•Ge≡Ge3 defect near the GeO$_2$/Ge(111) interface, 0.8 Å into the Ge from interface 2
functional: HSE06
remark: one site in one model; this method missed its lab check
isotropic Ge-73 hyperfine coupling constant of the atom with the largest spin density, charge state 0: -188.8 MHz

Ge vacancy near the Ge/Si(001) interface with the Ge pseudomorphic, 3.6 Å into the Ge from interface 1, at a site bonded to 4 Ge
functional: HSE06
remark: one site in one model; this method missed its lab check
isotropic Ge-73 hyperfine coupling constant of the atom with the largest spin density, charge state -1: -219.3 MHz